DFT results

Task: estimate the HSE06+D3 result for a two-dimensional structure of monoclinic HfTiS2Se2 in C2/m (1 layer).
Answer: electron affinity 5.21 eV

Task: estimate the LDA result for a two-dimensional structure of trigonal GeI2 in P-3m1 (1 layer).
Answer: electron affinity 3.84 eV

Task: estimate the LDA result for the neutral Hf vacancy in hexagonal Hf3RhCoCuAl3 in P-6 (27-atom cell, from the pure elements) (remark: doubtful: it includes the strain energy of another functional's geometry).
Answer: defect formation energy 3.77 eV

Task: estimate the r2SCAN result for monoclinic Ba2CaAl2P4 in C2/m.
Answer: mean electron mass 0.35 electron masses

Task: estimate the PBEsol result for a vanadium atom occupying a S lattice site in trigonal KCrS2O8 in P-3 (1 in 6).
Answer: calculated widest gap near the Fermi level 1.662 eV and calculated gap between filled and empty levels 0.000 eV

Task: estimate the HSE06 result for rhombohedral CdInSbTe in R3m.
Answer: calculated widest gap near the Fermi level 0.716 eV and calculated gap between filled and empty levels 0.716 eV

Task: estimate the r2SCAN result for the trigonal RhPd (11-20) surface in P3m1 (5.4 Å film).
Answer: work function 4.88 eV

Task: estimate the PBEsol result for monoclinic RbKBi2O4 in C2.
Answer: calculated smallest direct gap 1.866 eV

Task: estimate the r2SCAN result for the neutral Ta vacancy (site 1 of 5) in monoclinic Ta5C2N3 in Cm (30-atom cell).
Answer: density of states within about 0.4 eV of the Fermi level 0.407 states/eV per atom

Q: What does r2SCAN+rVV10 give for Co substituting for Ta in wolframite InTaO4 in P2/c (1 in 4)?
A: The net spin moment of the cell is 2 μB and the largest spin moment on one atom is 0.894 μB.

Task: estimate the HSE06 result for the tetragonal CaRuAsF (100) surface in P4/nmm (8.1 Å film) (remark: doubtful).
Answer: work function 3.76 eV

Q: What does HSE06 give for a Bi atom occupying a Te lattice site in tetragonal Cs2TeI4 in I4/mmm (1 in 4) (remark: doubtful: it includes the strain energy of another functional's geometry)?
A: The substitution energy is -0.39 eV.